Simulation summary

Crystal & Space group & System & Theory & Remark & Result \\
\hline
wurtzite GaN & P6_3mc & Au_Ga center, spin-polarized, total moment 1 μB at charge state -1 and 0 μB at charge state -2 & r2SCAN & this method missed its lab check & (-2/-1) CTL above the VBM 1.79 eV; (-2/-1) CTL below the CBM 0.57 eV \\
α-Si3N4 & - & Ta_i center & DD-RSH-CAM & a lower state may be missing; spin-orbit coupling matters here, and is left out; less sure for a partly filled d or f shell; the carriers may be the host's own; a charge may not be stable; this method missed its lab check & (+3/+4) CTL above the VBM 0.37 eV; (+3/+4) CTL below the CBM 6.88 eV; (-3/-2) CTL above the VBM 6.40 eV; (-3/-2) CTL below the CBM 0.85 eV \\
4H-SiC & P63mc & Ti on Si's site next to a vacancy of C, on the hexagonal site of C and the quasi-cubic site of Si, net spin 0 μB at charge 0 and 1 μB at charge -1 & HISS & the spin is unsure; this method missed its lab check & acceptor ionization energy (-1/0) 2.15 eV; (-1/0) CTL below the CBM 1.53 eV \\
baddeleyite-type HfO2 & - & Mo_Hf center, spin-polarized, total moment 0 μB at charge state +2 and 1 μB at charge state +1 & HSE06 & - & (+1/+2) CTL above the VBM 1.93 eV; (+1/+2) CTL below the CBM 3.79 eV \\
substitutional defect P_Se in an unsupported 1T-SnSe2 sheet one monolayer thick & - & - & rev-vdW-DF2 & one charge is never the lowest in HSE06 (negative U); such values missed their lab check & acceptor ionization energy (-1/0) 0.36 eV; (-1/0) CTL below the CBM 0.35 eV; (0/-1) charge transition level relative to the vacuum level -5.82 eV \\
2H-WSe2 & - & Cr_i center & r²SCAN+rVV10 with HSE06 band edges & a lower state may be missing; less sure for a partly filled d or f shell; a charge may not be stable & (+1/+2) CTL above the VBM 0.05 eV; (+1/+2) CTL below the CBM 1.45 eV \\
Ti_Mo+V_S defect complex in free-standing 2H-MoS2 single layer & - & - & dielectric-dependent range-separated hybrid r²SCAN & such values missed their lab check & (0/+1) CTL above the VBM 0.27 eV; donor ionization energy (0/+1) 2.48 eV; (+1/0) charge transition level relative to the vacuum level -6.39 eV; acceptor ionization energy (-1/0) 1.26 eV; (-1/0) CTL below the CBM 1.49 eV; (0/-1) charge transition level relative to the vacuum level -5.40 eV \\
one N atom replacing one O atom in a-Ga2O3 & - & O site originally coordinated by three Ga atoms at 1.86, 1.89 and 1.96 Å & HSE06 & a learned potential made the glass; not checked against measurements, and a related check on crystals missed; one site in one model & (-1/+1) CTL above the VBM 1.79 eV \\
yttrium aluminum nitride (YAl3N4) & Cm & Mo_Y center, alloy with an ordered atomic arrangement & DD-RSH-CAM & less sure for a partly filled d or f shell & (+2/+3) CTL above the VBM 1.35 eV; (+2/+3) CTL below the CBM 2.92 eV; (+1/+2) CTL above the VBM 2.25 eV; (+1/+2) CTL below the CBM 2.02 eV; (0/+1) CTL above the VBM 3.41 eV; donor ionization energy (0/+1) 0.86 eV \\
zircon-type HfSiO4 & - & B_i center & DD-RSH-CAM & a lower state may be missing; this method missed its lab check & (+1/+3) CTL above the VBM 5.58 eV; (+1/+3) CTL below the CBM 3.28 eV; (-1/+1) CTL above the VBM 6.35 eV; (-1/+1) CTL below the CBM 2.51 eV \\
ordered In0.75Al0.25As & P-43m & F_As center, alloy with an ordered atomic arrangement & HSE06 & spin-orbit coupling matters here, and is left out & (0/+2) CTL above the VBM 0.52 eV; (0/+2) CTL below the CBM 0.52 eV \\
ordered Hf0.5Zr0.5O2 & P2_1 & Mg_i center, alloy with an ordered atomic arrangement & HSE06 & a lower state may be missing; a charge may not be stable; the host's gap may be too narrow; this method missed its lab check & (+1/+2) CTL above the VBM 4.80 eV; (+1/+2) CTL below the CBM 0.94 eV; (0/+1) CTL above the VBM 4.98 eV; donor ionization energy (0/+1) 0.76 eV \\
alpha-quartz SiO2 & P3221 & Mg on Si's site next to Sn on Si's site, net spin 1 μB at charge +1 and 0 μB at charge 0 & HISS & it has rearranged away from the named sites; the same atoms are lower as another defect; this method missed its lab check & (0/+1) CTL above the VBM 2.18 eV; donor ionization energy (0/+1) 6.79 eV \\
Si2ON2 & Cmc2_1 & S_N center & G0W0@r²SCAN + r²SCAN relaxation energies & the host's gap may be too narrow; the carriers probably lie mostly on the host's atoms; not converged with the cell's size; not checked against measurements & (-1/+1) CTL above the VBM 5.22 eV \\
cubic TiSrO3 & Pm-3m & Y_Ti center & HSE06 & the host's gap is unsure; not checked against measurements & acceptor ionization energy (-1/0) 0.29 eV; (-1/0) CTL below the CBM 3.04 eV \\
cristobalite-like GeSe2 & I-42d & In_Ge center & DD-RSH-CAM & a lower state may be missing; a charge may not be stable; this method missed its lab check & (0/+1) CTL above the VBM 0.39 eV; donor ionization energy (0/+1) 2.48 eV; acceptor ionization energy (-1/0) 0.47 eV; (-1/0) CTL below the CBM 2.40 eV \\